Computed values

Calculations on MgCd2S3 in P-3m1 (+4.5% equibiaxial strain in (0001)) with DFT (LDA) yield a V/N of 19 Å^3/atom. Calculations on ZrPt2S3Se3 in P3m1 with HSE06+D3(BJ) yield a V/N of 19 Å^3/atom. With DFT-r2SCAN, we obtain for Mn2IrGe in P4/mmm a minimum optical phonon frequency ω_min at the Γ point (imaginary modes negative) of 134.2 cm⁻¹. Calculations on Mg3GeN in Pm-3m with DFT-PBEsol yield a VRH Poisson's ratio of 0.279, a v_L (polycrystal) of 6.403 km s⁻¹, a transverse acoustic velocity v_T in polycrystalline form of 3.547 km s⁻¹ and a Θ_D (elastic) of 474.8 K. With MACE-MPA-0 (machine-learned potential), we obtain for AgIn2NiBiSb in C2 (at 2 GPa) a V/N of 22 Å^3/atom. With rVV10, we obtain for W3TeSe8 in R-3m a formation energy from the elements of 0.0 eV atom⁻¹. Calculations on Zr3SSeTe4 in P3m1 with rVV10 yield a D_calc of 5.673 g cm⁻³, a nearest-neighbor distance averaged over all atoms of 2.812 Å, a lattice parameter along the a axis of 3.919 Å, a c lattice constant of 19.70 Å and an average first-shell bond length around the Zr site of 2.822 Å. Calculations on Ge5SSe2Te2 in R-3m with DFT-HSE06 yield a calculated minimum direct band gap of 0.433 eV. Calculations on BaZnGa2Al in I-4m2 (-2% [001] uniaxial strain) with DFT-r2SCAN yield an electronic DOS in a window of about ±0.2 eV centered on the Fermi energy of 0.338 states/eV per atom, an energy relative to the unstrained structure of 2.009 meV per atom and a σ (uniaxial, tension positive) of -1.431 GPa. With TPSS, we obtain for Al3NPAs in P3m1 (at 8 GPa) a V/N of 17 Å^3/atom. Calculations on NaGeSb in P3m1 with DFT-r2SCAN yield a calculated energy gap of 0.2 eV. With MACE-MPA-0 (machine-learned potential), we obtain for AuGaS2 in P42/m an elastic stiffness constant C44 of 4.53 GPa, a VRH Poisson's ratio of 0.187, a v_L (polycrystal) of 1.974 km s⁻¹, a transverse acoustic velocity v_T in polycrystalline form of 1.225 km s⁻¹ and a Θ_D (elastic) of 128.3 K.